triclinic PuO2(OH)2·H2O in P1 by r²SCAN+rVV10 → volume 11.6 Å³ per atom
orthorhombic mercuric bromide (HgBr2) in Pnma by DD-r²SCANH with spin-orbit coupling → excess of the least direct gap over the band gap by DD-r2SCANH 0.30 eV
hexagonal GdCoNi3B in P6/mmm by r2SCAN meta-GGA → volume 12.5 Å³ per atom
hexagonal Ba2TaMoO6 in P-6m2 by r2SCAN meta-GGA → volume 14.7 Å³ per atom
CsScSe2 in R-3m by HSE06 hybrid DFT → calculated least direct gap 2.92 eV
orthorhombic niobium dioxide chloride (NbO2Cl) in Pnma by HSE06 hybrid DFT → calculated band gap 3.90 eV
monoclinic RbUO3Cl in P21/m by HSE06 hybrid DFT → calculated least direct gap 3.82 eV
rhombohedral LiTcO3 in R3c by DFT (PBEsol) → density 5.21 g/cm³, states at Fermi level 0.57 per eV per atom